We ran r²SCAN+rVV10 on ordered InAs0.2P0.8 [No. 123] and found that its volume is 22.3 Å³/atom.
When Mo1 N3 Na3(010) [No. 7] is calculated with r2SCAN meta-GGA, the surface energy is 0.58 J/m2.
When RhSiSe3Cl [P21/m] is calculated with r²SCAN+rVV10, the density is 4.73 g/cm³, the energy above competing phases is 46 meV/atom and the cohesive energy is 4.03 eV/atom.
When CsLi3Ti2F12 [P312] (start: r²SCAN) is calculated with derived from DFT (r²SCAN), the band gap of the r2SCAN run from which G0W0 starts is 4.88 eV.
We ran r²SCAN+rVV10 on Cs1 F9 Zr2 [No. 140] and found that its theoretical band gap is 6.98 eV.
We ran r²SCAN+U on brownmillerite La2Co2O5 and found that its density is 6.34 g/cm³ and its energy above competing phases is 24 meV/atom.
We ran r²SCAN+rVV10 on B1 Er1 H6 [No. 147] (remark: 4f moments left out) and found that its net moment is 0.00 μB/atom.
We ran r2SCAN meta-GGA on B4 Mn1 W1 [No. 166] and found that its bulk modulus is 237 GPa.